Computed values

compound & symmetry & functional & result \\
\hline
CaSnSeS & Pmm2, orthorhombic & r2SCAN+rVV10 & field gradient Vzz (Ca) 0.56 ×10²¹ V/m²; field gradient's asymmetry (Ca) 0.34; quadrupole coupling size (Ca) 0.553 MHz; highest NQR line (Ca) 0.117 MHz; field gradient Vzz (Sn) 1.48 ×10²¹ V/m²; field gradient's asymmetry (Sn) 0.40 \\
AlVAsO$_{6}$ & P4$_{2}$nm, tetragonal & r2SCAN+U & field gradient Vzz (Al) -0.50 ×10²¹ V/m²; field gradient's asymmetry (Al) 0.55; quadrupole coupling size (Al) 1.78 MHz; highest NQR line (Al) 0.508 MHz; field gradient Vzz (V) 9.49 ×10²¹ V/m²; field gradient's asymmetry (V) 0.24 \\
Li$_{2}$BaV$_{2}$O$_{7}$ & R32, rhombohedral & DFT (r2SCAN) & field gradient Vzz (Li) 0.35 ×10²¹ V/m²; field gradient's asymmetry (Li) 0.00; quadrupole coupling size (Li) 0.340 MHz; highest NQR line (Li) 0.170 MHz; field gradient Vzz (Ba) -5.01 ×10²¹ V/m²; field gradient's asymmetry (Ba) 0.00 \\
CsSr(N$_{3}$)$_{3}$ & C2/c, monoclinic & DFT (r2SCAN) & field gradient Vzz (Cs) -6.19 ×10²¹ V/m²; field gradient's asymmetry (Cs) 0.44; quadrupole coupling size (Cs) 0.514 MHz; highest NQR line (Cs) 0.108 MHz; field gradient Vzz (Sr) -2.07 ×10²¹ V/m²; field gradient's asymmetry (Sr) 0.73 \\
BaPdScSe$_{3}$ & P2$_{1}$/m, monoclinic & r2SCAN+rVV10 & field gradient Vzz (Ba) -5.40 ×10²¹ V/m²; field gradient's asymmetry (Ba) 0.33; quadrupole coupling size (Ba) 30.8 MHz; highest NQR line (Ba) 15.7 MHz; field gradient Vzz (Sc) -1.02 ×10²¹ V/m²; field gradient's asymmetry (Sc) 0.88 \\
RaSn$_{5}$Br$_{12}$ & C2/m, monoclinic & r2SCAN+rVV10 & field gradient Vzz (Ra) 9.55 ×10²¹ V/m²; field gradient's asymmetry (Ra) 0.06 \\
BaPd$_{2}$Si$_{2}$ & C2/c, monoclinic & DFT (r2SCAN) & field gradient Vzz (Ba) 3.83 ×10²¹ V/m²; field gradient's asymmetry (Ba) 0.71; quadrupole coupling size (Ba) 21.9 MHz; highest NQR line (Ba) 11.8 MHz; field gradient Vzz (Pd) 6.58 ×10²¹ V/m²; field gradient's asymmetry (Pd) 0.97 \\
NiSiF6·6H2O & R-3, No. 148 & r2SCAN+U+rVV10 & field gradient Vzz (O) -14.3 ×10²¹ V/m²; field gradient's asymmetry (O) 0.71; quadrupole coupling size (O) 8.86 MHz; highest NQR line (O) 2.46 MHz; field gradient Vzz (F) 10.8 ×10²¹ V/m²; field gradient's asymmetry (F) 0.10 \\